Computed values

A (110)-oriented surface of Y₃RhNi [No. 11] (film thickness 13.7 Å) was studied in GAM (remark: doubtful: it includes the strain energy of another functional's geometry), where its surface energy γ equals 1.43 J/m².

A (110)-oriented surface of HfTa₄C₅ (tetratantalum hafnium pentacarbide) [No. 87] (film thickness 10.0 Å) was studied in PET-OMat-S (machine-learned potential), where its surface energy γ equals 2.20 J/m².

A (11-20)-oriented surface of Y₂Ni₂Se [No. 166] (film thickness 7.8 Å) was studied in r2SCAN+rVV10 (remark: doubtful: it includes the strain energy of another functional's geometry), where its surface energy γ equals 1.55 J/m².

A (11-20)-oriented surface of Ti₄AlC₂S [No. 187] (film thickness 6.2 Å) was studied in GAM (remark: doubtful: it includes the strain energy of another functional's geometry), where its surface energy γ equals 2.25 J/m².

A (100)-oriented surface of Y₅CS₅ [No. 12] (film thickness 5.7 Å) was studied in SevenNet-0 (machine-learned potential), where its surface energy γ equals 1.21 J/m².

The (110) surface of Pd5Ge [C2/m] (13.3 Å film) was studied in SOGGA (remark: doubtful: it includes the strain energy of another functional's geometry), where its surface energy γ equals 1.69 J/m².

Within r2SCAN, the (110) surface of MgHfZn2 [Fm-3m] (4.6 Å film) is found to have a surface energy γ of 1.22 J/m².

Within SevenNet-0 (machine-learned potential), a (11-20)-oriented surface of MgCdS₂ [No. 160] (film thickness 6.1 Å) is found to have a surface energy γ of 0.51 J/m².